crystal, space group, case, theory, remark, result
Pb1 Se4 Tl2 Zr1, C2/c, "gap: own, wavelength: 532, pitch: 239, height: 266", "Meep, on r2SCAN", -, metalens zone efficiency at 532 nm 10 %
CrP2O7, P21, -, Boltzmann equation in r2SCAN+U, without scattering by spins, "κL,max/κL,min (r2SCAN+U, 300 K) 1.96; smallest principal value of the r2SCAN+U lattice thermal conductivity tensor at 300 K 3.06 W/(m·K); average lattice thermal conductivity at 300 K from the Boltzmann transport equation with r2SCAN+U 4.09 W/(m·K)"